Compound, Space group, System, Theory, ε_zz (z normal to the (0001) plane) [%]
NiSe2 (nickel diselenide), No. 164, -2.4% biaxial strain in the (0001) plane, r2SCAN+D3(BJ), 3.302
In4Al2PSb5, P3m1, +3% biaxial strain in the (0001) plane, r²SCAN, -1.366
HgSnYb, No. 186, -2% biaxial strain in the (0001) plane, r²SCAN, 1.891
Be6OS5, No. 157, +0.8% biaxial strain in the (0001) plane, r²SCAN, -0.259
CuLaO2, No. 194, -0.5% biaxial strain in the (0001) plane, r²SCAN, 0.378
ilmenite-type NaNbO3, R-3, -2% biaxial strain in the (0001) plane, r²SCAN, 1.348
CaO3Sr2, No. 164, +1% biaxial strain in the (0001) plane, r²SCAN, -0.645
Ca2SSe, No. 166, -0.75% biaxial strain in the (0001) plane, r²SCAN, 0.518
A-type yttria, No. 164, +0.8% biaxial strain in the (0001) plane, r²SCAN, -0.882
AlGa3InN5, No. 160, -1.6% biaxial strain in the (0001) plane, HSE06, 0.730
AlIn2N3, No. 164, -2.4% biaxial strain in the (0001) plane, r²SCAN, 1.043
AlBN2, No. 160, +1% biaxial strain in the (0001) plane, GGA-PBEsol, -0.298
Al5P2As2Bi, R3m, -1.5% biaxial strain in the (0001) plane, r²SCAN, 0.783
Cd3ZnS3Te, P3m1, -3% biaxial strain in the (0001) plane, r²SCAN, 2.396
AuGa2La, No. 166, +1.5% biaxial strain in the (0001) plane, r²SCAN, -1.517
ZrS2 (zirconium disulfide), No. 166, +1% biaxial strain in the (0001) plane, r2SCAN+D3(BJ), -0.520
Cd4HgSeTe4, No. 160, -0.75% biaxial strain in the (0001) plane, r²SCAN, 0.624
Co2Ni2Ru, No. 166, +1.6% biaxial strain in the (0001) plane, r²SCAN, -0.980
GeSi2, No. 164, -0.5% biaxial strain in the (0001) plane, r²SCAN, 0.183
BrF2Rb, No. 194, -2% biaxial strain in the (0001) plane, HSE06, 1.970
Cd4SeTe5Zn2, No. 156, +3% biaxial strain in the (0001) plane, HSE06, -2.034
Al2BaGa2O8Sr, No. 147, -0.5% biaxial strain in the (0001) plane, r²SCAN, 0.385
As2Sn2Te5, No. 164, -1% biaxial strain in the (0001) plane, r2SCAN+rVV10, 1.193
S3Se3Sn2Zr, No. 156, +0.5% biaxial strain in the (0001) plane, r2SCAN+D3(BJ), -0.323
Al2In2N7Sc3, No. 166, +1% biaxial strain in the (0001) plane, HSE06, -0.396
3R-WS2, R3m, +4.5% biaxial strain in the (0001) plane, r2SCAN+D3(BJ), -2.228
ClFILa, No. 160, -0.75% biaxial strain in the (0001) plane, HSE06+D3, 0.554
wurtzite CdS, P63mc, +4.5% biaxial strain in the (0001) plane, r²SCAN, -4.528
niobium gallium carbide MAX phase, No. 194, +0.75% biaxial strain in the (0001) plane, r²SCAN, -0.712
In4N4SZn, No. 160, -1% biaxial strain in the (0001) plane, r²SCAN, 0.683
CSi5, No. 156, +0.8% biaxial strain in the (0001) plane, r²SCAN, -0.306
GaAl2B2N5, R3m, -1.5% biaxial strain in the (0001) plane, GGA-PBEsol, 0.502